DFT results

With HSE06+D3, we obtain for RuO4 (ruthenium tetraoxide) (C2/c, monoclinic) a d_min(Ru–first shell) of 1.670 angstrom and a distance from ruthenium to the furthest atom in its first coordination sphere of 1.670 angstrom.